We ran r²SCAN on TaAu2 (P21/m) and found that its density of states within about 0.4 eV of the Fermi energy is 0.532 states/eV per atom and its frequency of the highest optical mode at Γ in the computed cell is 161.0 1/cm.

We ran optPBE-vdW on Lu2ScSn3O6 (C2/m) and found that its density of states within about 0.4 eV of the Fermi energy is 0.131 states/eV per atom and its mixing enthalpy with respect to R-3m ScSnO2 and R-3m LuSnO2 is 3.554 meV atom⁻¹.

When ordered TiAsTe0.75Se0.25 (C2) is calculated with LDA, the density of states within about 0.4 eV of the Fermi energy is 0.245 states/eV per atom.

We ran TM on ordered Y2Hf0.5Zr0.5N3 (C2/m) (ε_biax = -3.6% in the (001) plane, all other strains zero) and found that its density of states within about 0.4 eV of the Fermi energy is 0.179 states/eV per atom.

We ran BEEF-vdW on W3Li2 (I4/mmm) and found that its density of states within about 0.4 eV of the Fermi energy is 0.847 states/eV per atom.

When BAl6N6As (R3m) is calculated with r2SCAN+SOC, the density of states within about 0.4 eV of the Fermi energy is 0.059 states/eV per atom.

We ran BEEF-vdW on RhZnAl4 (I41/amd) and found that its density of states within about 0.4 eV of the Fermi energy is 0.387 states/eV per atom.

We ran GFN1-xTB (tight binding) on TiSnPt3Se10 (P3m1) (at a pressure of 1.5 GPa) and found that its density of states within about 0.4 eV of the Fermi energy is 0.740 states/eV per atom.

When Sr2CaIn3Bi6 (C2/m) (shear strain of +4.5% between the [001] and [010] directions) is calculated with HSE06, the density of states within about 0.4 eV of the Fermi energy is 0.390 states/eV per atom, the strain energy is 2.322 meV atom⁻¹ and the tangential stress is 0.552 GPa.

When ordered ScZr0.25Ti0.75In (C2/m) is calculated with PBEsol, the density of states within about 0.4 eV of the Fermi energy is 1.031 states/eV per atom, the spin polarization near the Fermi level is 12.25 %, the modulus of rigidity (Hill average) is 45.85 GPa, the Young's modulus E in the Hill approximation is 117.1 GPa, the frequency of the highest optical mode at Γ in the computed cell is 243.9 1/cm and the max. atomic spin moment ms is 1.201 μB.

When ZrNi6Si4 (P-6m2) is calculated with AM05 (remark: doubtful: the average over energy may be far from the value at the Fermi level itself, and can even change the other way), the density of states within about 0.4 eV of the Fermi energy is 0.501 states/eV per atom.

When ZrAuGaSn (P-1) is calculated with MS-PBEl, the density of states within about 0.4 eV of the Fermi energy is 0.426 states/eV per atom.

When AgPt (P4/mmm) (1 + 1 superlattice) is calculated with r²SCAN, the density of states within about 0.4 eV of the Fermi energy is 0.697 states/eV per atom, the Drude plasma energy ħω_p averaged over directions is 6.981 eV, the ωp (basal plane) is 7.829 eV, the c-axis Drude plasma frequency is 4.862 eV, the bulk resistivity × MFP, directional mean is 8.875 10⁻¹⁶ Ω m² and the (ρλ)_ab is 7.083 10⁻¹⁶ Ω m².

When ordered ScMoSn0.75Ge0.25 (I4mm) is calculated with r²SCAN, the density of states within about 0.4 eV of the Fermi energy is 0.715 states/eV per atom.

We ran r²SCAN on Sc3Hf2AlRh6 (Immm) (-2.4% biaxial strain parallel to (010)) and found that its density of states within about 0.4 eV of the Fermi energy is 0.513 states/eV per atom, its strain energy is 1.638 meV atom⁻¹ and its direction-averaged in-plane stress σip (positive for tension) is -0.352 GPa.

When Ti2MoZr6N3 (C2/m) (under uniaxial strain of -1% in the [010] direction) is calculated with r²SCAN, the density of states within about 0.4 eV of the Fermi energy is 0.696 states/eV per atom, the strain energy is 0.802 meV atom⁻¹ and the uniaxial stress (tension positive) is -1.400 GPa.

When Ru5RhAl6 (P4/mmm) is calculated with r²SCAN, the density of states within about 0.4 eV of the Fermi energy is 0.630 states/eV per atom.

We ran r2SCAN+SOC on TaVSn2 (I4mm) and found that its density of states within about 0.4 eV of the Fermi energy is 0.725 states/eV per atom.

We ran HISS on AlSbO2 (C2/m) and found that its density of states within about 0.4 eV of the Fermi energy is 0.118 states/eV per atom and its frequency of the highest optical mode at Γ in the computed cell is 665.1 1/cm.

When MnCN2 (P-6m2) (on the lattice of FeCN2) is calculated with optPBE-vdW, the density of states within about 0.4 eV of the Fermi energy is 0.296 states/eV per atom and the max. atomic spin moment ms is 4.172 μB.

When AgSn (P2/m) is calculated with PBEsol+D3(BJ), the density of states within about 0.4 eV of the Fermi energy is 0.338 states/eV per atom.

When Li3HfZr2Se6 (P-31m) is calculated with PBEsol, the density of states within about 0.4 eV of the Fermi energy is 0.377 states/eV per atom, the modulus of rigidity (Hill average) is 40.30 GPa, the Young's modulus E in the Hill approximation is 98.04 GPa, the frequency of the highest optical mode at Γ in the computed cell is 327.7 1/cm, the mixing enthalpy with respect to P-3m1 LiZrSe2 and P-3m1 LiHfSe2 is -1.502 meV atom⁻¹ and the Poisson's ratio (Hill) is 0.216.

When ordered WSi0.25Ge1.75 (Imm2) is calculated with vdW-DF3-opt1, the density of states within about 0.4 eV of the Fermi energy is 0.258 states/eV per atom and the mixing enthalpy with respect to I4/mmm WSi2 and I4/mmm WGe2 is 7.932 meV atom⁻¹.

When Ti3W3Al2C4 (P3m1) is calculated with HSE06, the density of states within about 0.4 eV of the Fermi energy is 0.302 states/eV per atom.

We ran r2SCAN+D3(BJ) on Nb4TeS (Imma) and found that its density of states within about 0.4 eV of the Fermi energy is 0.582 states/eV per atom, its frequency of the highest optical mode at Γ in the computed cell is 318.4 1/cm and its mixing enthalpy with respect to P4/nmm Nb2Te and P4/nmm Nb2S is 3.566 meV atom⁻¹.

We ran r²SCAN on Co2PtNiAlSi (I212121) (ε_biax = -1.5% in the (100) plane, all other strains zero) and found that its density of states within about 0.4 eV of the Fermi energy is 0.800 states/eV per atom, its strain energy is 7.833 meV atom⁻¹ and its direction-averaged in-plane stress σip (positive for tension) is -6.559 GPa.

When Hf2NbTe6 (P-31m) is calculated with rVV10, the density of states within about 0.4 eV of the Fermi energy is 0.572 states/eV per atom, the modulus of rigidity (Hill average) is 20.62 GPa, the Young's modulus E in the Hill approximation is 50.89 GPa, the frequency of the highest optical mode at Γ in the computed cell is 185.0 1/cm, the mixing enthalpy with respect to P-3m1 HfTe2 and P-3m1 NbTe2 is 26.9 meV atom⁻¹ and the Poisson's ratio (Hill) is 0.234.

When LuSc3In4 (I4/mmm) is calculated with optPBE-vdW, the density of states within about 0.4 eV of the Fermi energy is 0.865 states/eV per atom and the mixing enthalpy with respect to P4/mmm ScIn and P4/mmm LuIn is 7.040 meV atom⁻¹.

When CoIrGe2 (Pmn21) is calculated with r2SCAN-L, the density of states within about 0.4 eV of the Fermi energy is 0.714 states/eV per atom and the mixing enthalpy with respect to Pnma CoGe and Pnma IrGe is 11.42 meV atom⁻¹.

We ran LDA on Au3C (R-3m) and found that its density of states within about 0.4 eV of the Fermi energy is 0.453 states/eV per atom.

We ran HSE12s on Ti6Zn2Al3In (I4mm) and found that its density of states within about 0.4 eV of the Fermi energy is 0.615 states/eV per atom and its mixing enthalpy with respect to P4/mmm Ti3ZnAl2 and P4/mmm Ti3ZnIn2 is 3.735 meV atom⁻¹.

We ran WC on W3TiSi8 (P4/mmm) and found that its density of states within about 0.4 eV of the Fermi energy is 0.224 states/eV per atom.